Simulation summary

1. Na2NpO3 (space group C2/m): r²SCAN+U Np magnetic moment 2.62 μ_B